FeO4Ta [No. 13]
functional: r2SCAN+U
crystal density: 6.72 g/cm3
decomposition energy ΔEd (compound minus competing phases): 22 meV/atom

F6MgNiRb2 [No. 123]
functional: r2SCAN+U
theoretical bandgap energy: 5.37 eV

Li47N11Te7 [No. 8], gap: HSE06
functional: the Bethe-Salpeter equation (on r2SCAN's bands)
S1 exciton binding energy (BSE): 0.281 eV
energy of the first bright exciton relative to the lowest singlet exciton: 162 meV
splitting between the lowest singlet and the first non-dark singlet: 162 meV
total oscillator strength of the first bright excitonic transition: 0.15 per nm³
lowest bright exciton oscillator strength for optimally polarised light: 0.5 per nm³
exciton singlet–triplet splitting: 14.7 meV

Ca2Ge2Ni [No. 12]
functional: r2SCAN
crystal density: 4.57 g/cm3
decomposition energy ΔEd (compound minus competing phases): 11 meV/atom
cohesive energy Ec: 3.95 eV atom⁻¹
total DOS at the Fermi energy: 0.44 per eV per atom